MoMn2B4 in Immm, (100) surface plane, 7.5 Å thick; r²SCAN (remark: doubtful: it includes the strain energy of another functional's geometry); specific surface energy: 2.9 J/m2
ZrTiSi2 in Pmn21, (100) surface plane, 7.4 Å thick; MACE-MPA-0 (machine-learned potential); specific surface energy: 1.9 J/m2
RhAl6Ge2 in P-62m, (10-10) surface plane, 17.5 Å thick; r²SCAN; specific surface energy: 0.7 J/m2
alpha-Sr2VO4 in I4/mmm, (001) surface plane, 12.6 Å thick; rev-vdW-DF2 (remark: doubtful: it includes the strain energy of another functional's geometry); specific surface energy: 0.8 J/m2